| Compound | Symmetry | System | Functional | Remark | Result |
|---|---|---|---|---|---|
| pristine GaP(110) surface | - | etch step CH3Cl(g) → CH3 (on 1 P) + Cl (on 1 Ga) (CH3Cl breaking its C-Cl bond), cell area 1.25 nm² | HSE06-D3(BJ)//r2SCAN+rVV10 | not checked against measurements | energy of adsorption before the reaction step (negative if bound) -0.63 eV; ΔE from the separated reactants to the product -1.90 eV |
| amorphous In-Zn oxide (In:Zn = 2:1) | - | O atom (bonded to 3 In and 1 Zn at 2.10 to 2.20 Å), defect-free, quenched sample 3 | r2SCAN with semicore states | such values missed their lab check; a learned potential made the glass | ¹⁷O C_Q -2.62 MHz |
| Pd in place of one Si atom 2.5 Å below the Si-terminated tetragonal WSi2(112) surface | - | - | rev-vdW-DF2 | this method missed its lab check on pure metals | substitution energy of Pd for Si relative to bulk Pd and bulk Si 1.56 eV; seg. energy (ref. like site at depth 4.4 Å, negative favors this site) -0.37 eV |
| a single Cu adatom on Al(111) under 1.5% of biaxial tension | - | - | transition-state theory on RPBE with r2SCAN+rVV10's prefactor | not checked against measurements; the prefactor is assumed, and may be tenfold off | exchange rate per path with a surface atom at 25 °C 1.4e+06 s⁻¹; exchange rate per path with a surface atom at 100 °C 2.6e+07 s⁻¹; exchange rate per path with a surface atom at 250 °C 7.1e+08 s⁻¹; exchange rate per path with a surface atom at 400 °C 4.5e+09 s⁻¹ |
| pristine Cu2O(111) | - | surface Cu atom (bonded to O, and to O of the adsorbate; 0.6 Å below the adsorbate-free surface's top heavy atom) beside intact adsorbed EtOH, 0.81 nm⁻² coverage | r2SCAN ΔSCF on r2SCAN+rVV10 geometries | its lab check passed, but had no case like this; another termination may be more stable; the surface is metastable, as it has a lower form; includes a rearrangement of the slab; its calibration, in a metal, may not carry over; less sure for a transition metal in a compound | Cu 2p3/2 core ionization energy (relative to the vacuum level of the surface with no adsorbate, calibrated using one experimental peak) 937.69 eV |
| isolated W adatom on 2 ML of pseudomorphic Rh on Ru(0001) | - | - | PBEsol | the added element's arrangement is assumed | nearest-neighbour distance to Rh at the saddle point for the most facile hop 2.23 angstrom; vertical distance above the clean surface's outermost atom at the saddle of the minimum-barrier hop 1.57 angstrom; Bader charge at the transition state of the lowest-barrier hop 0.74 e; absolute Hirshfeld spin moment of the adatom at the saddle point of the easiest hop 0.00 μ_B |
| chlorinated rutile TiO2(110), with 2.6 terminal Cl and 2.6 bridging Cl per nm² | - | O atom (bonded to Ru, and to Ti of the surface; one of 2 alike) of intact adsorbed RuO4, 0.87 nm⁻² coverage | r2SCAN ΔSCF on r2SCAN+rVV10 geometries | not checked against measurements; less sure, as electrons probably drifted into a level that the hole pulls down | O 1s XPS chemical shift referenced to the O atom bonded to Ru in the free RuO4 molecule -1.21 eV; final-state term of ΔBE(O 1s) vs. gas-phase RuO4 (reference O bonded to Ru) -2.45 eV |
| RuO2 | P4_2/mnm | N interstitial migration, N replacing O at rest, the O atom kicked out, gas reference N2 at 1 bar, dilute, no compounds formed | PBEsol + harmonic transition-state theory on rescaled r2SCAN geometries and vibrations | not checked against measurements; run without spin, though r2SCAN would give the crystal moments | log10 P (permeability in atoms/m/s, T = 100 °C) -47.7; log10 P (permeability in atoms/m/s, T = 400 °C) -18.2; log10 P (permeability in atoms/m/s, T = 800 °C) -4.5 |